DFT results

compound  symmetry  case  functional  result
Mn₃MgBa₈O₁₂  Pm, No. 6  -  r2SCAN+U  bulk modulus 78 GPa
CuCo₂O₄H  Pmn2₁, No. 31  -  r2SCAN+U  mean surface energy of the equilibrium shape 1.13 J/m²; share of the equilibrium shape on its main form of face 52 %
Ta₅Sr₆O₁₈  R3̄, No. 148  -  DFT (r2SCAN)  largest atomic moment 0.19 μB; magnetisation 0.03 T; size of the spin polarisation at Fermi level 30 %
BaY5O8  Pmn21  -  DFT (r2SCAN)  energy of formation -3.6 eV per atom
BiK₃S₃  P2₁3, No. 198  -  r2SCAN+rVV10  net moment 0.0 μB per atom
Rh₂Ni₉O₁₂  C2/m, No. 12  (021) slab  r2SCAN+U  surface energy 1.8 J/m²
HgNbTa₃  P4/nmm, No. 129  nonmagnetic calculation  DFT (r2SCAN)  energy of formation 0.1 eV per atom
VMgO₂  I4₁/amd, No. 141  neutral vanadium vacancy defect  r2SCAN+U  change of the net moment by a vacancy 3.25 μB
RbGeON  Ima2, No. 46  Ga-on-Ge substitution  the study of a defect (r2SCAN, against HSE06's band edges, with one trapped carrier's self-interaction removed)  dopant's formation energy in mid-gap 1.20 eV
Mg7Cd8Zn16SnTe32  P-42m  -  hybrid DFT (HSE06)  energy of formation -0.7 eV per atom
HgCaRb₂F₆  P2₁/m, No. 11  -  hybrid DFT (HSE06)  calculated least direct gap 4.55 eV; calculated band gap with spin-orbit coupling 4.27 eV
BiGeSe₂I  P6₃mc, No. 186  -  r2SCAN+D4  shear modulus 15 GPa; Young's modulus 38 GPa